crystal, system, method, remark, result
gas-phase channel e⁻ + SbCl3·C5H5N → SbCl2·C5H5N + Cl⁺ + 2 e⁻, py: pyridine, PBE0-D3(BJ)//ωB97X-D3(BJ), not checked against measurements, thermochemical threshold at 0 K 16.42 eV
Ga-Zn-O in the amorphous phase (Ga:Zn at. ratio 1:5), "Zn atom (bonded to 5 O; to 4 O without the defect; 2.80 Å from the defect) at interstitial H (charge -1; as a hydroxyl; nearest metals Zn at 2.4 Å, Zn at 2.5 Å, Zn at 2.5 Å, Zn at 2.8 Å and Zn at 3.1 Å)", DFT (r2SCAN), "not checked against measurements; a learned potential made the glass; it may ionize in a larger cell; metals trap two of the electrons, and in HSE06 such forms are almost never as stable as charge +1; without the cell's charged background, about 0.2 eV higher per unit of positive charge; with the core hole its sign may differ", initial-state Zn 1s core-level shift (CLS) from the mean Zn binding energy in the defect-free film -0.59 eV; initial-state Zn 1s core-level binding energy shift relative to the same atom in the defect-free structure -0.26 eV
an extra S atom in amorphous Ta4N5, "mean over cells, without zero-point energy", PBEsol on rescaled r²SCAN geometries, not checked against measurements; leaves out a cell with no converged saddle; for H in metallic glasses such barriers are mostly above the measured ones; a learned potential made the glass, energy barrier to permeation per permeating atom measured from gas-phase S2 (S = 1) 1.99 eV
a single Si adatom on bare α-Al2O3(0001), -, rev-vdW-DF2, not checked against measurements, atomic adsorption energy with respect to the isolated atom (negative means binding) -2.600 eV